First-principles data

rev-vdW-DF2 gives the CH2CHCH2* → CH2CHCH* + H* elementary reaction on Si-terminated MnP-type RhSi ((011) facet, axes b < a < c) with an Cl precoverage of 6.3 per nm² (supercell area of 1.58 nm²) (remark: not checked against measurements) a ΔE_rxn (species adsorbed separately) of -0.18 eV. r²SCAN+rVV10 predicts that Zn_3 on clean TiC(100) (lowest-energy flat-lying configuration) has a minimum intra-cluster Zn-Zn bond length of 2.42 Å, a min. distance to a surface carbon atom of 2.04 Å, a Bader charge transfer from the cluster to the support (positive when the cluster loses electrons) of 0.66 e, a sum of the Hirshfeld spin moments of the cluster atoms of 0.0 Bohr magnetons and a cluster adhesion energy referenced to the unrelaxed gas-phase cluster in its supported shape (positive means bound) of 3.62 eV. HSE06 on r²SCAN geometries gives an In atom (bonded to 5 O; 2.90 Å from the defect) at interstitial H (charge -1; as a hydroxyl; nearest metals Ga at 2.5 Å, In at 2.5 Å, In at 2.9 Å, In at 2.9 Å and Ga at 2.9 Å) in amorphous In-Ga oxide (In:Ga = 2:1) (remark: such values missed their lab check, which had only other elements; a learned potential made the glass; metals trap two of the electrons, and in HSE06 such forms are almost never as stable as charge +1; includes a lasting rearrangement of the glass) a C_Q (e²qQ/h) of ¹¹⁵In of -156 MHz. PBE0-D3(BJ)//ωB97X-D3(BJ) gives the prereactive complex in the gas-phase abstraction reaction of Ga(C2H5)3 with CF3 forming Ga(C2H4)(C2H5)2 and CHF3 (S = 1/2) (remark: not checked against measurements) a ΔH(298 K) relative to separated reactants of -9.6 kJ mol⁻¹. r²SCAN+rVV10//rev-vdW-DF2 gives CH2CHCH2* + O* → CH2CCH2* + OH* on Pt(111) (remark: not checked against measurements) a ΔE_rxn (species adsorbed separately) of 0.19 eV. DD-r²SCAN predicts that a vanadium substitutional on Y in cubic yttrium sesquioxide (space group Ia-3, cubic) (on Y bonded to 6 O at 2.28 Å on average, magnetization 0 μB per cell at charge +2 and 1 μB per cell at charge +1) (remark: such values missed their lab check) has a ΔE_rel at q = +2, initial geometry q = +1 of 1.35 eV, a Huang–Rhys factor in charge state +2, starting from the geometry of charge state +1 of 35, an effective phonon energy at charge +2, +2/+1 configuration coordinate of 35 meV, a ΔE_rel at q = +1, initial geometry q = +2 of 1.52 eV, a Huang–Rhys factor in charge state +1, starting from the geometry of charge state +2 of 48 and an effective phonon energy at charge +1, +2/+1 configuration coordinate of 28 meV. r²SCAN-D4//ωB97X-D3(BJ) predicts that the gas-phase dissociative electron attachment e⁻ + Co(C2Me2)(CO)2(NO) → Co(C2Me2)(CO)(NO)⁻ + CO (C2Me2: 2-butyne) (remark: not checked against measurements; the double hybrid and the other functionals disagree) has a thermochemical threshold at 0 K of 0.28 eV. r²SCAN molecular dynamics gives the recoil ejection of H2S from the surface of zinc-blende ZnS(110), with one H2S for each top Zn, a third of them split into SH and H (kick along the outward normal to the group H2S as a whole, which has 1 S-Zn bond to the surface and whose S lies 0.76 Å below the highest atom, 1.22 nm² cell at 0 K, one trajectory after a recoil of 0.8605 eV) a max. H2S restoring force of 0.56 eV/Å, a height gain of the H2S at peak restoring force of 0.610 Å, an ejection angle from the surface normal as the H2S clears the surface of 16 deg, a lateral kinetic energy of H2S as it clears the surface of 0.01 eV, a rotation-vibration kinetic energy of the H2S fragment as it breaks free of the surface of 0.00 eV and a kinetic energy E_k of the slab as the H2S comes free of the surface of 0.06 eV. LAK on r²SCAN geometries predicts that a Zn atom (bonded to 4 O; 2.55 Å from the defect) at interstitial H (charge +1; as a hydroxyl; nearest metals Ga at 2.4 Å, Zn at 2.6 Å, Ga at 2.7 Å, Ga at 3.3 Å and In at 3.4 Å) in amorphous In-Ga-Zn-O (In:Ga:Zn = 1:2:1) (remark: such values missed their lab check; a learned potential made the glass) has a ⁶⁷Zn NQCC (C_Q) of -10.3 MHz. GGA-PBEsol gives the band of the symmetric N-H stretch of weakly hydrogen-bonded NH2 bonded to Si (one mode per cell) at the reacting site after the step N-H* + Ru(EtCp)(dmpd) → N-Ru(EtCp)* + Hdmpd (dmpd = 2,4-dimethylpentadienyl) on (0001) surface of β-Si3N4 bearing 6.0 NH2 and 6.0 NH per square nanometer (1.5 nm² surface cell) (remark: not checked against measurements; the product may have lower forms; rough, from few k-points) an in-plane IR intensity per cell (x + y) of 10 km/mol. r²SCAN+rVV10 gives substoichiometric polar Pca2_1 ZrO2 with uncompensated oxygen vacancies occupying 3.12% of the O sublattice (clamping: polar-phase (111) plane at +2% biaxial strain, orientation: lowest in energy for this phase, cell: Zr32O62) a Bader charge of Zr (average) of 2.62 e and a Bader charge of O (average) of -1.35 e. PBE0-D3(BJ)/SMD//B3LYP-D4 predicts that the scission of the Si–Si bond in the Si native oxide model cluster SiH(OSiH3)2-SiH3 by aqueous NH2O⁻ (associative pathway, 3 additional explicit waters, etchant concentration 1 mol/L) (remark: this method missed its lab check; in ωB97M-V/SMD it lies below a neighboring minimum, so is no barrier from that side) has a ΔG‡(TS1) vs. separated reactants (Si–O formation + H transfer, 25 °C) of 29.6 kJ mol⁻¹. DD-RSH-CAM predicts that the point defect Re_Ga in CuAu-I Ga0.5Al0.5As (chemically ordered alloy) has a shortest Re–As separation, defect charge +2 of 2.40 Å, a Re off-site displacement, q = +2 of 0.04 Å, a shortest Re–As separation, defect charge +1 of 2.39 Å, a Re off-site displacement, q = +1 of 0.02 Å, a shortest Re–As separation, defect charge 0 of 2.39 Å and a Re off-site displacement, q = 0 of 0.01 Å. HISS predicts that missing oxygen atom in amorphous In-Nb oxide with an In-to-Nb atomic ratio of 5:1 (remark: a learned potential made the glass; leaves out levels buried in the valence band; some of its traps are shallow in r2SCAN, and may ionise in a larger cell) has a site-to-site standard deviation of the filled Kohn-Sham defect level, q = 0 of 0.42 eV. HSE06 predicts that a near-interface Si dangling-bond defect backed by one Si and two O in SiO2 on Si(111) (1.4 Å into the amorphous SiO2 from interface 1, total charge -1, reaction: Si-H + H in a bond of the channel → bare Si + H2) (remark: one path at one site in one model; the bonds that change differ from those named; a lower spin state wasn't relaxed; this method missed its lab check) has an energy of the initial state relative to the neutral dangling bond alone, H2 in the gas and an electron at the conduction edge of Si of -0.73 eV, an energy of the transition state relative to the neutral dangling bond alone, H2 in the gas and an electron at the conduction edge of Si of 1.00 eV and an energy of the final state relative to the neutral dangling bond alone, H2 in the gas and an electron at the conduction edge of Si of 0.66 eV. ωB97M-V//ωB97X-D3(BJ) predicts that the gas-phase conversion of IrHF5 to IrH2F4 via protonolysis by H2 with release of HF (remark: this method missed its lab check on activation energies; one step's saddle wasn't found in DFT; a far lower saddle may exist; strong spin-orbit coupling is left out) has a relative enthalpy of the transition state at 298 K, doublet path, step 1/2, versus separated reactants of 149.1 kJ mol⁻¹. rev-vdW-DF2 predicts that solid Mn(C7H11)(CO)3 (C7H11 has SMILES C=C(C)[CH-]C(=C)C) (molecular solid, P21/m, 2 f.u. per primitive cell) (remark: this method missed its lab check on differences between like compounds; this functional's sublimation energies depend on the pseudopotentials) has an electronic sublimation energy (no vibrational corrections) of 90.9 kJ mol⁻¹, a ΔH_subl at T = 298 K of 85.9 kJ mol⁻¹, a ΔE (crystal → unrelaxed gas-phase molecules) of 91.8 kJ mol⁻¹ and a single-molecule energy change on optimisation in vacuo from the solid-state geometry of -0.9 kJ mol⁻¹. LDA gives SrO:Ba (rock salt, 2 Ba_Sr in 16 f.u.) (one quasi-random cell, stress-free, space group Fmmm, pseudocubic axes a ≤ b ≤ c, single domain at 0 K and fixed strain) (remark: not checked against measurements) an effective k value along c over ±1 MV/cm of 23.0, an induced polarization along c at 1 MV/cm of 1.94 μC/cm² and a stored energy density U under an electric field of 1 MV/cm along c of 0.97 J/cm³. PBEsol ΔSCF on HSE06 geometries gives a Ga atom (bonded to 4 N at 1.93 to 1.95 Å; 2.4 Å from the defect's centre; 6.1 Å into the GaN from the interface at the Ga face (0001) of GaN) at interstitial H (charge +1; 5.4 Å into the GaN from the interface at the N face (000-1) of GaN) in a stack of fully strained Al0.25Ga0.75N epilayer on GaN(0001) (remark: atoms' shifts narrowly missed their lab check; one small model of the interface; the alloy is an ordered stand-in) a Ga 2p core-level shift relative to the same atom in the defect-free structure of 0.36 eV and a final-state contribution to the Ga 2p core-level shift relative to the same atom without the defect of 0.01 eV. BEEF-vdW on rev-vdW-DF2 geometries gives an ordered monolayer of the thiol C6HF5S (R-SH → RS* + H*, R = pentafluorophenyl, H* on a surface anion) on clean (-111) surface of monoclinic ZrO2 (Γ = 2.25 molecules nm⁻², 1/cell) (remark: not checked against measurements) a ΔE_rxn per molecule (vs uncoated surface + gas, negative if favourable) of -1.50 eV. binary-encounter-Bethe (BEB) theory on G0W0 levels//ωB97X-D3(BJ) predicts that gaseous ZnMeCl (name: chloro(methyl)zinc) (remark: not checked against measurements) has a total electron-impact ionization cross section at 100 eV of 9.37 Å², a total electron-impact ionization cross section at 200 eV of 7.75 Å², a total electron-impact ionization cross section at 500 eV of 4.87 Å² and a total electron-impact ionization cross section at 1000 eV of 3.08 Å². rev-vdW-DF2//r²SCAN+rVV10 predicts that the reaction Al(OH)3* → Al vacancy + Al(OH)3(g) at a top Al atom (originally bonded to 5 F) on α-AlF3(01-12) at its fivefold site (1.92 nm² cell) (remark: not checked against measurements) has a desorption energy of the volatile etch product of 5.50 eV. RPBE gives Mn diffusion along the coincidence interface of Cu(111) with Mo(110) (matched at 10:8 surface cells, rotated by 5.3°, Mo strained by 0.3% and -1.7%) (remark: the same calculation in r2SCAN missed its lab check; an idealized interface) a segregation energy from the Cu lattice interior, most stable bulk site as reference (negative = stable segregation) of -0.26 eV. GGA-PBEsol predicts that Ni_i migration in disilicon dinitride oxide (space group Cmc21, orthorhombic) (path: the lowest for long-range travel along one line, charge +1) (remark: a rival form or path lies close; not checked against measurements) has a pressure derivative of the migration barrier, dE_m/dP of 4.8 Å3. HSE06//r²SCAN+rVV10 predicts that initially bare Si(100), with buckled dimers (p(2×2)), after adsorbing 10.2 I per nm² (1.18 nm² cell) (remark: a rebuilt layer, which a real surface needn't reach; r2SCAN+rVV10 missed its lab check on level shifts) has a change in vacuum level on surface modification, aligned to the potential in the slab interior of 0.26 eV. r²SCAN gives a Ga atom (bonded to 4 O and 1 H; to 5 O without the defect; 1.85 Å from the defect) at an O vacancy holding two H (charge 0; as two H on metals; the missing O was bonded to 3 Ga; nearest metals Ga at 1.9 Å, Ga at 1.9 Å, Ga at 2.1 Å, Ga at 3.1 Å and Ga at 3.6 Å) in amorphous oxide of In and Ga in the atomic ratio 1:5 (remark: not checked against measurements; a learned potential made the glass; with the core hole its sign may differ) a Ga 1s binding energy shift in the initial-state approximation, relative to the Ga mean in the pristine film of 0.50 eV and an initial-state Ga 1s core-level binding energy shift relative to the same atom in the defect-free structure of 0.36 eV. HISS gives V_Ga near the Al2O3/(110)-oriented In0.5Ga0.5As interface (1.0 Å into the In0.5Ga0.5As from interface 1, the upper (110) face of In0.5Ga0.5As against Al2O3, at a site bonded to 3 As + 1 O, Fermi level at the VBM of In0.5Ga0.5As, against α-Ga) (remark: one site in one model; the defect moves or rebonds away from this site; includes a wider rearrangement of the stack; not converged with the cell's size; a hybrid's energy for a metal is a doubtful reference; not checked against measurements) a formation energy, charge state +2 of 2.07 eV and a formation energy, charge state +1 of 2.00 eV. r²SCAN gives HfO2:Y (Pca2₁, 6.25% cation-site substitution, 1.56% of O sites vacant for charge balance) (ε_xx = ε_yy = -3% referred to the polar phase's (111) plane, this phase's own lowest-energy orientation, one SQS realization, Hf30Y2O63) (remark: not checked against measurements) a ΔE relative to the polar Pca2_1 film of -3.5 meV per formula unit. r²SCAN gives a Zn atom (bonded to 4 O; 2.41 Å from the defect) at interstitial H (charge -1; as a hydroxyl; nearest metals Ga at 2.3 Å, Zn at 2.4 Å, Ga at 2.6 Å, Ga at 3.1 Å and Zn at 3.2 Å) in amorphous oxide of Ga and Zn in the atomic ratio 5:1 (remark: such values missed their lab check; a learned potential made the glass; metals trap two of the electrons) a ⁶⁷Zn NQCC (C_Q) of 26.6 MHz and a quadrupolar asymmetry of 0.86. HSE06 gives the (Sn_Ge–F_i) defect complex in diamond-cubic germanium (at the measured lattice, charge +1, C1 but nearly Cs symmetry, local vibrational mode: the highest of 2, an asymmetric Ge-F-Sn stretch) a harmonic wavenumber for a supercell of 64 lattice sites with single-k-point sampling of 536 cm^-1. RPBE//r²SCAN+rVV10 gives the reaction 1/2 Cl2(g) → Cl(surface) on initially bare Si0.5Ge0.5(100), with buckled dimers (p(2×2)), after adsorbing 4.9 Cl per nm² (1.23 nm² cell) (remark: r2SCAN+rVV10 missed its lab check on metals; one random arrangement of the alloy) an integral reaction energy at this coverage, averaged from zero coverage of -2.05 eV and a mean ΔE_rxn from 3.3 nm⁻² up to this coverage of -1.84 eV. transition-state theory on HSE06-D3(BJ)//r²SCAN+rVV10 predicts that the reaction O-InMe(dmp)* + H2O → O-In(OH)(dmp)* + CH4 (co-reactant's ligand exchange; following O-H* + InMe2(dmp) → O-InMe(dmp)* + CH4; the grafted In is bonded to two OH of the surface; dmp = 3-dimethylaminopropyl) on hydroxylated β-Ga2O3(010) surface (5.8 terminal OH nm⁻², 5.8 bridging OH nm⁻²) (1.37 nm² supercell) (remark: r2SCAN+rVV10 missed its lab check on barriers; a higher saddle may lie on the way; the barrier may be largely the molecule's release from another site) has a log10 of the surface reaction rate constant in s⁻¹, starting from the adsorbed state, at 300 °C of 0.2 and a log10 of the surface reaction rate constant in s⁻¹, starting from the adsorbed state, at 400 °C of 1.9.